With r2SCAN, we obtain for thiospinel Ni$_{2}$CoS$_{4}$ a mean spins by Hirshfeld partitioning (Co) of 1.94 μB.

Calculations on CdMnPtO$_{6}$ (P-31c, #163) with r2SCAN yield a mean spins by Hirshfeld partitioning (Mn) of 2.59 μB.

Calculations on MgTiCo2 (P4/mmm) with r2SCAN yield a mean spins by Hirshfeld partitioning (Co) of 1.07 μB.

Calculations on ScZrFeRh (P4mm) with r2SCAN yield a mean spins by Hirshfeld partitioning (Fe) of 1.17 μB.